Computed values

At the r2SCAN, from the Fermi surface level, PdTiZr2 (Cmcm) shows a ⟨ωp⟩ of 2.25 eV.